DFT results

Formula; System; Theory; Number of unpaired electrons outside 4f shells in charge state +1; Number of unpaired electrons outside 4f shells in charge state 0; Number of unpaired electrons outside 4f shells in charge state -1
zinc-blende ZnTe; Gd substitutional on Zn; r2SCAN+rVV10; 0.0; 1; 0.0